First-principles data

B2 C1 S1 (I-42d) | r2SCAN+rVV10 | G: 226 GPa | E: 506 GPa